Calculated properties

## zinc on the indium site near the interface of a-HfO₂ on a-In₂O₃, d_int = 3.1 Å (in a-In₂O₃, from interface #1)
HSE06 results
remark: one site in one model; shallow levels aren't counted; includes a wider rearrangement of the stack
equilibrium charge state for E_F = E_VBM of a-In₂O₃: 2 e
most stable charge state when E_F lies at the CBM of a-In₂O₃: -1 e